| Compound | System | Theory | r(Zr–O), ligand alcohol [Å] | Smallest bond length r(Zr–O) to a ligand carboxyl group [Å] | d_max(Zr–O_carboxyl) [Å] | min. bond length (Zr-OH) [Å] | Longest Zr–O(hydroxide) bond length [Å] | Shortest bond distance between zirconium and an aqua ligand [Å] |
|---|---|---|---|---|---|---|---|---|
| aqueous [Zr(C6H5O7)(OH)2(H2O)2]⁻ | capped octahedral, singlet, ligand bound by 1 alcohol O and 2 carboxyl O, protonated at carboxyl O; ligand, in any protonation state: citrate | B3LYP-D4/C-PCM with no outer waters | 2.080 | 2.209 | 2.266 | 2.033 | 2.039 | 2.329 |